We ran DFT (LDA) on HfV2TiSi8 in Amm2 (remark: doubtful: it includes the strain energy of another functional's geometry) and found that its formation enthalpy is -0.51 eV atom⁻¹.

We ran DFT (r2SCAN) on WTeO6 in R-3 (1 + 1 superlattice) (remark: doubtful: it includes the strain energy of another functional's geometry) and found that its formation enthalpy is -1.60 eV atom⁻¹.

When Ba2AsPBr2 in P1 (3 + 3 superlattice) is calculated with DFT (PBEsol), the formation enthalpy is -1.01 eV atom⁻¹.

We ran DFT (PBE) on Hf2Zr2CN3 in C2/m (2 + 2 superlattice) and found that its formation enthalpy is -1.75 eV atom⁻¹.